Calculated properties

With HSE06, we obtain for MnFeB8 (space group P2/m) a ΔE$_{mix}$ vs. Pnnm MnB$_4$ and Pnnm FeB$_4$ of -4.628 meV/atom, a Poisson's ratio (Voigt–Reuss–Hill average) of 0.161, a longitudinal wave speed c$_L$ in a polycrystal of 11.68 km/s, a polycrystalline shear wave velocity of 7.421 km/s and an elastic Debye temperature θ$_D$ of 1266 K.